Compound  Symmetry  Case  Functional  Remark  Result
Sr2CaMoO6  P21/c  (001) surface, ending in O over 2 Sr, from the bulk band edges  HSE06  -  electron affinity 1.74 eV
B2CS  I-42d  C on B's site, in the growth that favours it most  r²SCAN with HSE06 band edges  further charges may be stable  formation energy with Fermi level at valence band top (charge +1) 1.82 eV; formation energy with Fermi level at valence band top (charge 0) 3.55 eV; formation energy with Fermi level at valence band top (charge -1) 5.19 eV
DyO₂Rb  R-3m  Rb self-interstitial  r²SCAN with HSE06 band edges  further charges may be stable  unpaired electrons (charge +1) 0.00; unpaired electrons (charge 0) 1
4H-germanium  -  substitutional Si, site 4e at 0 0 0.09, in the growth that favours it most  r²SCAN with HSE06 band edges  -  formation energy with Fermi level in mid gap 0.04 eV